Simulation summary

the gas-phase reaction MoOF4 + SiH(OSiH3)3 → MoH(O)F3 + SiF(OSiH3)3 (second reactant: a molecular model of a hydride; surface modeled: silica) was studied in PW6B95-D3(BJ)//ωB97X-D3(BJ) (ωB97X-V for some structures) (remark: not checked against measurements; part of the path wasn't followed, so the barrier may be higher), where its activation enthalpy at 298 K relative to the separated reactants on the singlet surface equals 52.8 kJ/mol.

Within ωB97M(2)//PBE0-D3(BJ), the gas-phase reaction Si(nPr)(OMe)3 + NH3 → Si(NH2)(OMe)3 + C3H8 (remark: not checked against measurements; the barrier from the reactants' complex may be much higher) is found to have an enthalpy of activation at 298 K (one step, relative to separated reactants) of 212.3 kJ/mol.

the gas-phase reaction AlEt3 + HF → AlEt2F + C2H6 was studied in PBE0-D3(BJ) (remark: not checked against measurements; the reactants first form a complex; the barrier from the reactants' complex may be much higher), where its enthalpy of activation at 298 K (one step, relative to separated reactants) equals -31.6 kJ/mol and its ΔS^‡ of the elementary step at 298 K and 1 bar, vs. separated reactants equals -137 J/(mol K).

the gas-phase reaction Si(tBu)(NMe2)3 → SiH(NMe2)3 + Me2C=CH2 was studied in r2SCAN-D4//PBE0-D3(BJ) (remark: not checked against measurements), where its ΔH^‡(298 K), single step equals 334.9 kJ/mol.

Within ωB97M-V//PBE0-D3(BJ), the gas-phase reaction RhCp(cod) + H2 → RhH(cod) + CpH (cod: 1,5-cyclooctadiene) (remark: not checked against measurements; the saddle lies below the separated products; oxidative addition wasn't searched) is found to have an enthalpy of activation at 298 K (one step, relative to separated reactants) of 160.5 kJ/mol, a Gibbs free energy of activation at 298 K and 1 bar (one step, relative to separated reactants) of 196 kJ/mol, a Gibbs free energy of activation at 500 K and 1 bar (one step, relative to separated reactants) of 222 kJ/mol and a Gibbs free energy of activation at 700 K and 1 bar (one step, relative to separated reactants) of 248 kJ/mol.

the gas-phase reaction Ti(N(CH3)2)2Cl2 → TiH(N(CH3)2)Cl2 + CH3NCH2 was studied in PBE0-D3(BJ) (remark: the same calculation in ωB97M-V missed its lab check on main-group barriers; the saddle lies below the separated products), where its ΔH‡_298 (single step) equals 208.4 kJ/mol and its activation entropy at 298 K and 1 bar (one step) equals -12 J/(mol K).

Within ωB97M-V//PBE0-D3(BJ), the gas-phase reaction Pt(CH3)2(CO)2 → Pt(CO)2 + C2H6 (remark: this method missed its lab check on main-group barriers) is found to have a ΔH‡_298 (single step) of 191.6 kJ/mol.

Within r2SCAN-D4//PBE0-D3(BJ), the gas-phase reaction Al(EtCp)Cl2 → AlHCl2 + cyclo[C(CHCH3)CHCHCHCH] (remark: the same calculation in ωB97M-V missed its lab check on main-group barriers; the saddle lies below the separated products; a bond opens before this saddle, over an unknown barrier) is found to have a ΔH‡_298 (single step) of 169.2 kJ/mol.

the gas-phase reaction WF6 + SiF(OH)(OSiH3)2 → W(OSiF(OSiH3)2)F5 + HF (second reactant: a molecular model of a silanol beside a fluoride; surface modeled: silica) was studied in r2SCAN-D4//ωB97X-D3(BJ) (remark: not checked against measurements), where its activation enthalpy at 298 K relative to the separated reactants on the singlet surface equals 46.2 kJ/mol.

the gas-phase oxidative addition IrCp(CO) + H2O → IrHCp(OH)(CO) was studied in r2SCAN-D4//ωB97X-D3(BJ) (remark: the same calculation in ωB97M-V missed its lab check on activation energies; strong spin-orbit coupling is left out), where its enthalpy barrier at 298 K with respect to the free reactants on the triplet potential energy surface equals 104.7 kJ/mol.

the gas-phase reaction Al(OEt)3 + H2O → Al(OH)(OEt)2 + EtOH was studied in ωB97M-V//PBE0-D3(BJ) (remark: not checked against measurements; the saddle lies below the separated products; the reactants first form a complex; the barrier from the reactants' complex may be much higher), where its enthalpy of activation at 298 K (one step, relative to separated reactants) equals -64.4 kJ/mol, its Gibbs free energy of activation at 298 K and 1 bar (one step, relative to separated reactants) equals -16 kJ/mol, its Gibbs free energy of activation at 500 K and 1 bar (one step, relative to separated reactants) equals 17 kJ/mol and its Gibbs free energy of activation at 700 K and 1 bar (one step, relative to separated reactants) equals 50 kJ/mol.

Within ωB97M-V//PBE0-D3(BJ), the gas-phase reaction Sn(NHtBu)4 → Sn(NH2)(NHtBu)3 + Me2C=CH2 (remark: not checked against measurements) is found to have a ΔH^‡(298 K), single step of 266.0 kJ/mol, a ΔG‡ (298 K, 1 bar), one step of 268 kJ/mol, a ΔG‡ (500 K, 1 bar), one step of 270 kJ/mol and a ΔG‡ (700 K, 1 bar), one step of 272 kJ/mol.

Within ωB97M-V//ωB97X-D3(BJ) (ωB97X-V for some structures), the reaction MoCl4(g) + SiH2Cl2(g) → Mo(SiHCl2)Cl3(g) + HCl(g) (remark: not checked against measurements) is found to have an enthalpy barrier at 298 K with respect to the free reactants on the triplet potential energy surface of 147.6 kJ/mol.

the gas-phase reaction Si(CH3)3(N(CH3)2) + Si(CH3)(OSiH3)3 → Si(CH3)4 + Si(OSiH3)3(N(CH3)2) (second reactant: a molecular model of a methyl; surface modeled: a low-k organosilicate) was studied in ωB97M-V//ωB97X-D3(BJ) (remark: not checked against measurements), where its activation enthalpy at 298 K relative to the separated reactants on the singlet surface equals 214.6 kJ/mol.

SiH2(CH3)2 + OH → SiH(CH3)2 + H2O (abstraction, gas phase) was studied in CCSD(T)//ωB97X-D3(BJ) (remark: the same calculation in ωB97M-V missed its lab check on activation energies), where its ΔH‡ (298 K, doublet path, vs. separated reactants) equals -6.6 kJ/mol.

Within ωB97M-V//PBE0-D3(BJ), the gas-phase reaction GaMe2(iBu) → GaHMe2 + Me2C=CH2 (remark: this method missed its lab check) is found to have a ΔH^‡(298 K), single step of 126.4 kJ/mol, a ΔG‡ (298 K, 1 bar), one step of 135 kJ/mol, a ΔG‡ (500 K, 1 bar), one step of 139 kJ/mol and a ΔG‡ (700 K, 1 bar), one step of 142 kJ/mol.